* GaAl<sub>2</sub>Bi<sub>3</sub> (space group P3m1, trigonal): r²SCAN E<sub>form</sub> 0.0 eV per atom
* NbIrCuAl (space group P-43m, cubic): BEEF-vdW E<sub>form</sub> -0.4 eV per atom
* Pb<sub>3</sub>SnTi<sub>2</sub>O<sub>9</sub> (space group Pm, monoclinic): GGA-PBEsol E<sub>form</sub> -2.1 eV per atom
* Na<sub>2</sub>NbBr<sub>4</sub>I<sub>2</sub> (space group I4/mmm, tetragonal): GGA-PBEsol E<sub>form</sub> -1.1 eV per atom